Calculated properties

PtZnIn (P-62m) by r²SCAN → plasma energy ħω_p 5.35 eV, rms electron group velocity at EF 8.43 ×10⁵ m/s, electrical resistivity times electron MFP 15.2 ×10⁻¹⁶ Ω m², lowest Drude plasma frequency 5.23 eV, Drude plasma energy (maximum over directions) 5.59 eV, best-axis ρλ 14.8 ×10⁻¹⁶ Ω m²
SrIrGe (P-6m2) by r²SCAN → n(Ir 5d) per atom summed over filled states 8.3, occupied Ir 5d band center relative to the Fermi level -2.55 eV, n(Ge 4s) per atom summed over filled states 1.6, occupied Ge 4s band center relative to the Fermi level -9.15 eV, n(Ge 4p) per atom summed over filled states 3.1, occupied Ge 4p band center relative to the Fermi level -3.34 eV